Computed values

CoCl₂(OH)(H₂O)₂⁻ (aq), trigonal bipyramidal, quartet; B3LYP-D4/C-PCM with 12 explicit outer waters; mean length of the Co–Cl bonds 2.384 Å; mean cobalt–oxygen distance for coordinated OH⁻ 1.963 Å; ⟨r(Co–OH2)⟩ 2.205 Å; number of H-bonds donated by the solute to the outer waters 4; total number of HBs accepted from the outer solvating waters 8